crystal  case  method  remark  result
amorphous HfO$_2$ with 6.7 OH per nm², carrying the product of O-H* + WF$_6$ → O-WF$_5$* + HF  reaction WF5* + H2 → WHF4* + HF, 1.19 nm² supercell, gas pressure 10 Pa  transition-state theory on r2SCAN+rVV10  not checked against measurements; one patch of a glass that a learned potential made; the precursor's own reaction is doubtful  log10(r$_{net}$ / s⁻¹) per site at 150 °C, competing reactions neglected -16.4; log10(r$_{net}$ / s⁻¹) per site at 250 °C, competing reactions neglected -12.8; log10(r$_{net}$ / s⁻¹) per site at 350 °C, competing reactions neglected -10.4; log10(r$_{net}$ / s⁻¹) per site at 450 °C, competing reactions neglected -8.7
clean Ir(111)  reaction Ru(tmm)(CO)3 → C7H5O3Ru* + H* (by C-H scission; Ru(tmm)(CO)3 = tricarbonyl(trimethylenemethane)ruthenium) at a full inhibitor layer of aniline (bound by aniline → aniline*; 1.3 per nm²), 1.59 nm² supercell, gas pressure 10 Pa  transition-state theory on r2SCAN+rVV10  not checked against measurements; other bonds change too; with estimated vibrations  log10(r$_{net}$ / s⁻¹) per site at 150 °C, competing reactions neglected 4.2; log10(r$_{net}$ / s⁻¹) per site at 250 °C, competing reactions neglected 4.2; log10(r$_{net}$ / s⁻¹) per site at 350 °C, competing reactions neglected 4.1